* HfNbPtS6 (P3m1, #156), -4.5% biaxial strain in the (0001) plane: vdW-DF-cx density of electronic states g(E) within roughly 0.2 eV on either side of the Fermi level 0.257 states/eV per atom
* Sc2Zr3N4 (P-3m1): DFT (r2SCAN) (remark: doubtful) density of electronic states g(E) within roughly 0.2 eV on either side of the Fermi level 0.347 states/eV per atom
* CeRuBiO (P4/nmm, #129): hybrid DFT (HSE06) formation energy from the elements -1.75 eV/atom
* Sr3SnHf2O9 (P4/mmm, #123), at 1.5 GPa: DFT (r2SCAN) directional harmonic mean hole mass ⟨1/mh*⟩⁻¹ 1.320 m_0
* Ba2SbVN4 (P4mm, #99): DFT-PBEsol volume 16.8 A^3/atom
* Cd3Zn5S6Se2 (P3m1, #156): M08-HX theoretical band gap Eg 4.17 eV
* Ti4CuTe8 (F-43m): PET-OMat-S (machine-learned potential) volume 27.0 A^3/atom
* NbSe2Cl2, 2D sheet: hybrid DFT (HSE06) lattice constant a 6.374 angstrom, lattice constant b 11.39 angstrom, avg. NN distance rNN 2.463 angstrom, thickness excluding van der Waals radii 4.330 angstrom, distance from niobium to the closest atom in its first coordination shell 2.594 angstrom, longest Nb bond length in the first coordination shell 2.933 angstrom
* Fe2Mn2Pd3 (R3m, #160): PBEsol+DMFT (remark: not the ground state) largest long-lived d-shell local moment in the paramagnetic state 3.571 μ_B, maximum equal-time d-shell moment 3.730 μ_B
* Cu4In3Bi (C2/c): r2SCAN+SOC (remark: doubtful: it includes the strain energy of another functional's geometry) energy per atom referenced to the Pmm2 atomic arrangement -1.924 meV atom⁻¹
* TaSiC2 (P-4m2, #115): DFT (LDA) density of electronic states g(E) within roughly 0.2 eV on either side of the Fermi level 0.529 states/eV per atom, average vF 4.033 10⁵ m/s
* Ge6SnS3Se4 (Cm, #8): MACE-MPA-0 (machine-learned potential) polycrystalline shear modulus in the Voigt-Reuss-Hill approximation 15.46 GPa, E_VRH 40.37 GPa, Poisson's ratio from the Hill-averaged bulk and shear moduli 0.306, polycrystalline longitudinal sound velocity 3.345 km s⁻¹, vt (polycrystal) 1.769 km s⁻¹, Debye temperature (elastic) 206.4 K
* ordered Ta0.5Nb0.5Rh3 (P4/mmm, #123), -4.5% biaxial strain in the (001) plane: rSCAN density of electronic states g(E) within roughly 0.2 eV on either side of the Fermi level 0.561 states/eV per atom
* ordered K0.25Na0.75I (Cmmm, #65): r2SCAN-L effective mass of electrons 0.32 m_0
* InLiO2 (P6_3/mmc, #194): DFT (LDA) lowest optical phonon frequency at Γ (imaginary shown as negative) -136.2 cm-1
* HfCoGa2 (Cmcm, #63), +1% biaxial strain in the (100) plane: hybrid DFT (HSE06) density of electronic states g(E) within roughly 0.2 eV on either side of the Fermi level 0.322 states/eV per atom